When ilmenite-type MgIrO3 is calculated with DFT-r2SCAN, the formation energy from the elements is -1.62 eV/atom.
When Pt0.5Ni0.5 (alloy, disordered fcc, Fm-3m) is measured, the band gap is 0 eV (a metal, no gap). When NiPt (Pmma, no. 51) (double counting: fixed, bands: r2scan, kelvin: 600) is calculated with r²SCAN+DMFT at 600 K with a fixed double counting, paramagnetic, the charge gap of the paramagnetic DMFT solution is 0.0 eV, the maximum single-axis long-lived local moment of the paramagnetic phase from DMFT is 0.32 μ_B and the largest single-axis instantaneous local moment from dynamical mean-field theory is 1.05 μ_B.
When BaRh2SiS6 (P-1, no. 2) is calculated with DFT-HSE06, the computed bandgap is 2.06 eV.
When BaV2F12 (Fd-3, no. 203) is calculated with a learned potential, harmonic, on a structure that the potential relaxed and DFT didn't, the MLIP-predicted lowest ω_opt(Γ) (< 0 if imaginary) is 23 cm⁻¹, the highest zone-centre mode wavenumber from an ML force field neglecting LO/TO splitting is 774 cm⁻¹, the lowest phonon frequency at cell-doubling wavevectors from a machine-learning potential (negative if imaginary) is 6 cm⁻¹, the largest imaginary phonon frequency from a machine-learning potential (given as negative, 0 if none) is 0 cm⁻¹, the upper limit of the phonon spectrum predicted by an ML potential is 774 cm⁻¹ and the mean phonon frequency ⟨ω⟩ (MLIP) is 304 cm⁻¹.
We ran DFT-r2SCAN on YScPa2O8 (P4/mmm) and found that its shear elastic modulus is 88 GPa and its modulus of elasticity is 232 GPa.
When Ca2ZrS4 (Pbam, no. 55) is calculated with r²SCAN+rVV10, the bulk modulus is 65 GPa.
When BiCo2GaO5 (Pca21, no. 29) is calculated with r²SCAN+U+rVV10, the ρ is 6.82 g/cm3 and the energy above the convex hull of competing phases is 55 meV per atom.
We ran r²SCAN+U on Cr5VO10 (P-1, no. 2) and found that its net magnetization is 0.00 μ_B/atom.
We ran DFT-r2SCAN on CaRuSiSe5 (Pc, no. 7) and found that its ρ is 4.80 g/cm3, its energy above the convex hull of competing phases is 70 meV per atom, its cohesive energy is 4.12 eV/atom and its density of states at the Fermi level is 0.04 per eV per atom.
When HgReCl6 (P-31c) is calculated with r²SCAN+rVV10, the ρ is 4.71 g/cm3, the energy above the convex hull of competing phases is 6 meV per atom and the cohesive energy is 2.96 eV/atom.
We ran r²SCAN+U on SrY2NiO5 (C2/c) and found that its largest site-resolved magnetic moment is 1.62 μ_B, its magnetization is 0.00 T and its E(lowest non-FM order) − E(FM) is -39 meV per magnetic atom.
We ran r²SCANh on Zn4SbSe2Br (I-42m) and found that its net magnetization is 0.00 μ_B/atom.
When CuHg3AlO5 (P-1, no. 2) is calculated with r²SCAN+rVV10, the largest site-resolved magnetic moment is 0.61 μ_B, the magnetization is 0.00 T and the E(lowest non-FM order) − E(FM) is -26 meV per magnetic atom.
We ran r²SCAN+U on γ-trititanium pentoxide (remark: not an altermagnet) and found that its current spin polarization along the optimal direction is 0.00 %, its largest altermagnetic band splitting is 0.00 eV and its mean altermagnetic band splitting is 0.000 eV.
When Rh2Pd3Bi4 (Pmmn, no. 59) is calculated with r²SCAN+rVV10, the computed bandgap is 0.00 eV.
When SrLaIn4 (Imm2, no. 44) is calculated with DFT-r2SCAN, the ρ is 6.52 g/cm3, the energy above the convex hull of competing phases is 40 meV per atom, the cohesive energy is 3.16 eV/atom and the density of states at the Fermi level is 0.53 per eV per atom.
When BaLaSbO5 (P21/c, no. 14) (spin-restricted) is calculated with DFT-r2SCAN, the ρ is 6.75 g/cm3 and the cohesive energy is 5.51 eV/atom.
When CrCoIrPdPtZn3 (P4mm) is calculated with DFT-r2SCAN, the ρ is 12.29 g/cm3, the energy above the convex hull of competing phases is 45 meV per atom, the cohesive energy is 4.05 eV/atom and the density of states at the Fermi level is 0.46 per eV per atom.
We ran DFT-HSE06 on nitratine (sodium nitrate) and found that its computed bandgap is 5.16 eV.
When Zr2RuO6 (Pc, no. 7) is calculated with DFT-r2SCAN, the mean atomic volume is 11.1 Å³/atom.
When CoFe2GeTe2 (R3m, no. 160) is calculated with DFT-r2SCAN, the formation energy from the elements is -0.10 eV/atom.
We ran DFT-r2SCAN on the (100) surface of PtBe (P213) and found that its specific surface energy is 1.86 J/m².
When Nd2Zr3N3 (P21/m) (no spin) is calculated with DFT-r2SCAN, the ρ is 7.15 g/cm3 and the density of states at the Fermi level is 0.556 per eV per atom.
We ran rev-vdW-DF2 on Sb2Te2S (R-3m, no. 166) and found that its formation energy from the elements is -0.19 eV/atom.
We ran DFT-HSE06 on CuO (cupric oxide) (P42/m, no. 84) and found that its computed Eg^dir is 2.93 eV.
We ran r²SCAN+U on Fe2O3 (Ia-3) and found that its stabilisation energy of non-collinear magnetic order with respect to the lowest-energy collinear order is 0.0 meV per magnetic atom, its stabilisation energy of non-collinear magnetic order at fixed crystal structure is 4.2 meV per magnetic atom, its stabilisation energy of non-coplanar magnetic order with respect to the lowest-energy planar or collinear order is 0.0 meV per magnetic atom, its energy gain of the lowest magnetic state found (collinear or noncollinear) over the trial's own order is 0.0 meV per magnetic atom, its m_net per magnetic atom (spins free to rotate) is 0.00 μ_B and its magnetization allowing for noncollinear spins is 0.00 T.
We ran r²SCAN+rVV10 on FeTe2 (iron ditelluride) (C2/m, no. 12) and found that its net magnetization is 0.00 μ_B/atom.
When NiBTe3 (I4/mmm, no. 139) is calculated with r²SCAN+rVV10, the mean atomic volume is 24.0 Å³/atom.
We ran r²SCAN+rVV10 on Cu2O2(SeO4) (C2/c, no. 15) and found that its computed Eg^dir is 0.36 eV.
When Sr2Y2O5 (P21/m, no. 11) is calculated with DFT-r2SCAN, the mean atomic volume is 15.4 Å³/atom.
We ran DFT-r2SCAN on Sr2YSnN3 (C2/m, no. 12) and found that its ρ is 5.30 g/cm3, its energy above the convex hull of competing phases is 57 meV per atom and its cohesive energy is 4.63 eV/atom.
We ran DFT-r2SCAN on Cr6Ru (I4/mmm, no. 139) and found that its largest site-resolved magnetic moment is 2.43 μ_B, its magnetization is 0.00 T and its spin polarization ratio at the Fermi energy (absolute value) is 0.00 %.